First-principles data

When a substitutional manganese impurity at the gallium site (Mn_Ga) in ZnInGaO4 [No. 160] (in the growth that favours it most) is calculated with r2SCAN with HSE06 band edges (remark: further charges may be stable), the ΔE_f(q = +4) with the Fermi energy at the VBM is -0.75 eV, the ΔE_f(q = +1) with the Fermi energy at the VBM is -1.09 eV and the ΔE_f(q = 0) with the Fermi energy at the VBM is -0.02 eV.